- Ga3AlP4 in I212121, neutral P vacancy (next to 4 Ga), 32-atom cell: DFT-LDA (remark: doubtful: the moment doesn't fit the electron count, so bands are partly filled on this k-mesh) net magnetic moment of the simulation cell (spin only) 0.705 Bohr magnetons, largest on-site spin moment 0.124 Bohr magnetons
- rhombohedral Cr₃Cu₂AsS₈ in No. 166: DFT (PBEsol) N(E) within ~0.4 eV of EF 0.400 states/eV per atom, DOS spin polarization near EF 63.06 %, largest on-site spin moment 2.434 Bohr magnetons
- trigonal PtSnTiSe₆ in No. 149: r2SCAN meta-GGA (remark: doubtful) electron effective mass 1.12 m₀
- tetragonal AgAu₅ in No. 123, neutral Au vacancy (site 3 of 3), 24-atom cell, Ag-rich: DFT-LDA (remark: doubtful: it includes the strain energy of another functional's geometry) defect formation enthalpy ΔHf 1.1 eV